transition state of the gas-phase ligand exchange B(CH3)3 + SiH3N(CH3)2 → B(CH3)2(N(CH3)2) + SiH3CH3, via the spin-singlet route; ωB97X-D3(BJ); magnitude of the imaginary frequency: 388 cm-1; B-Si distance (additional bond between the two reactants): 2.49 Å; B-Si Mayer bond order (additional bond between the two reactants): 0.17; total Hirshfeld charge on the first reactant's atoms: -0.08 e
alpha-Al2O3 (space group R-3c), O vacancy paired with F incorporated on the O sublattice (VO–FO), total magnetic moment 1 μB for q = 0 and 0 μB for q = -1; HISS (remark: such values missed their lab check); relaxation energy (charge 0, from the geometry of charge -1): 1.42 eV; Huang Rhys factor (charge 0, from the geometry of charge -1): 21; effective phonon energy (charge 0, along the 0/-1 configuration coordinate): 60 meV; relaxation energy (charge -1, from the geometry of charge 0): 1.41 eV; Huang Rhys factor (charge -1, from the geometry of charge 0): 20; effective phonon energy (charge -1, along the 0/-1 configuration coordinate): 60 meV
amorphous In-Ga oxide (In:Ga = 1:2), O atom (neighbours Ga at 1.80 Å (which has 3 O), Ga at 1.85 Å (4 O), In at 2.25 Å (5 O); 5.47 Å from the defect) at an O vacancy holding one H (charge 0; as H on metal; the missing O was bonded to 2 In and 2 Ga; nearest metals Ga at 1.7 Å, Ga at 2.3 Å, In at 2.4 Å, In at 2.6 Å and Ga at 3.6 Å); LAK on r²SCAN geometries (remark: not checked against measurements; a learned potential made the glass; it may ionize in a larger cell; this form is never the stable one in HSE06); isotropic ¹⁷O hyperfine coupling: -137 MHz; principal ¹⁷O hyperfine value (smallest in size): -121 MHz; principal ¹⁷O hyperfine value (middle in size): -121 MHz; principal ¹⁷O hyperfine value (largest in size): -169 MHz
Si(111):Br (1 Br per top Si), etch step (*Si)3SiBr + H2O(g) → (*Si)3Si(OH) + HBr(g) (H2O replacing Br), 1.15 nm² surface cell; HSE06-D3(BJ)//r²SCAN+rVV10 (remark: its k-points omit Γ, so the gap may be too wide); lowest unoccupied level of the slab (after the step, with any gaseous product gone, relative to vacuum): -4.26 eV
interstitial Sn in phosphosilicate glass, one P to every eight Si, EF = E_CBM − Eg/2; r²SCAN (remark: not checked against measurements; the glass is a bond-switching model; no lower charge was tried); most stable charge state: 0.00 e
free-standing (001) slab of polar orthorhombic (Pca21) ZrO2 with 6 cation layers, polar axis along c, 1×2 supercell (53 Å²) with 2 OH⁻ adsorbed on the positive surface and 2 H⁺ on the negative surface, 2 Lu substituting for Zr and 1 oxygen vacancy, dopants in the outermost cation layer of the positive polar surface; one-shot HSE06 on r²SCAN+rVV10 orbitals and geometries (remark: the same calculation in r2SCAN+rVV10 missed its lab check; the doped film is only metastable with the dopants in the middle; includes a rearrangement of a face with the dopants in the middle); segregation energy from the film's middle (negative if favorable): 0.043 eV per Lu
reaction Ru(dmpd)2* → Ru(CH3C(CH2)CHC(CH2)CH2)(dmpd)* + H* on Ru(10-15) precovered with 5.9 O per nm², 1.69 nm² cell, dmpd: 2,4-dimethylpentadienyl; RPBE//rev-vdW-DF2 (remark: the layer rearranges into a higher form than its reference, and a lower one may exist; the search may have missed a lower arrangement of the layer); energy of the transition state relative to the gas-phase reactant: 1.54 eV
t-Hf0.5Zr0.5O2:Pr (P42/nmc) with 18.8% Pr on the cation sublattice and 4.69% charge-compensating V_O on the O sublattice, fully relaxed, single Hf13Zr13Pr6O61 SQS; r²SCAN (remark: the same calculation in r2SCAN+rVV10 missed its lab check; the polar phase is strongly distorted; the tetragonal cell is distorted, and is tetragonal only on average; nearer to cubic than to tetragonal); energy relative to the polar Pca21 phase: -50.2 meV per formula unit
cubic GaAs, As vacancy paired with Sn incorporated on the Ga sublattice (VAs–SnGa), total magnetic moment 0 μB for q = +2 and 1 μB for q = +1; r²SCAN + one-dimensional multiphonon theory with HSE06 coupling (remark: one charge is never the lowest (negative U); the carrier changes its orbital on the way; from an extrapolated curve; such values missed their lab check badly, and real capture can be far faster); direct multiphonon capture cross-section at 300 K (electron capture at charge +2): 2.9e-14 cm²
O vacancy–H complex near the amorphous Al2O3/bixbyite In2O3(001) interface, within non-crystalline Al2O3, 5.2 Å from interface no. 1; HISS (remark: one site in one model; one charge is only metastable; the passivant doesn't stay bonded at the defect; the defect moves or rebonds away from this site; includes a wider rearrangement of the stack; its depth differs with its charge; the same calculation in HSE06 missed its lab check); transition level above valence band of bixbyite In2O3 (+3/+2): 6.72 eV
bilayer of SnSSe (Se-Sn-S from the bottom) on SnSSe (S-Sn-Se from the bottom) sliding from AbC AbC to AbC BcA stacking, atomic planes listed from the bottom, A/B/C for anions and a/b/c for cations; rev-vdW-DF2 (remark: not checked against measurements; sensitive to the choice of valence shells); interlayer binding energy (in AbC AbC stacking): 18.16 meV/Å²; sliding barrier (out of AbC AbC stacking): 29.70 meV per unit cell; sliding barrier per area (out of AbC AbC stacking): 2.428 meV/Å²; sliding barrier (out of AbC BcA stacking): 7.25 meV per unit cell; peak interlayer shear stress (out of AbC AbC stacking): 458 MPa
Ti(NMe2)4 adsorbed on Ge(100)-(2×1), with one OH and one H on each dimer, and every OH on the same side of the row, coverage 0.78 per nm², intact; ωB97M-V//r²SCAN+rVV10 (remark: not checked against measurements; at best metastable, as a reacted form is lower in r2SCAN+rVV10); adsorption energy (negative if bound): -0.98 eV
gaseous Ir(OAc)2, name: bis(acetato)iridium; G0W0@ωB97X-D3(BJ)//ωB97X-D3(BJ) (remark: not checked against measurements); binding energy of occupied level 1 (counted from the highest, with levels of like energy grouped): 8.1 eV; binding energy of occupied level 2 (counted from the highest, with levels of like energy grouped): 8.1 eV; binding energy of occupied level 3 (counted from the highest, with levels of like energy grouped): 8.6 eV; binding energy of occupied level 4 (counted from the highest, with levels of like energy grouped): 8.8 eV; binding energy of occupied level 5 (counted from the highest, with levels of like energy grouped): 9.0 eV; binding energy of occupied level 6 (counted from the highest, with levels of like energy grouped): 9.2 eV
bixbyite Y2O3, O vacancy paired with Ge incorporated on the Y sublattice (VO–GeY), charge 0, spin 1/2, on the Y site with 6 O at a mean 2.28 Å, about C1 symmetry, nucleus: Y with 5 O at 2.17 to 2.31 Å, 3.71 Å from the atom with the most spin; PBEsol on HSE06 geometries (remark: this charge is never the stable one; the isotropic part lacks core polarization); isotropic ⁸⁹Y hyperfine coupling a: -27.9 MHz; axial ⁸⁹Y hyperfine coupling b (A∥ = a + 2b): -2.90 MHz
elementary step CH3Cl* → CH3* + Cl* on the Al/Cu-terminated θ-CuAl2(101) surface; r²SCAN+rVV10//rev-vdW-DF2 (remark: the same calculation in rev-vdW-DF2 missed its lab check); activation barrier from the adsorbed reactant: 0.54 eV; energy of the transition state relative to the gas-phase reactant: 0.24 eV
the aqueous cleavage of the Si-O bond of Si(OH)3-OSiH3 (a cluster model of SiO2) by acid hydrolysis with H3O⁺, 4 further explicit waters, etchant at 1 mol/L, associative path; ωB97M-V/SMD//B3LYP-D4 (remark: this method missed its lab check; in ωB97M-V/SMD it lies below a neighboring minimum, so is no barrier from that side; probably too high, as the hydronium must stay beside the bond); Gibbs energy of the first transition state relative to the separated reactants (Si-O forms, 25 °C): 61.6 kJ/mol; Gibbs energy of the second transition state relative to the separated reactants (H transfer, 25 °C): 80.9 kJ/mol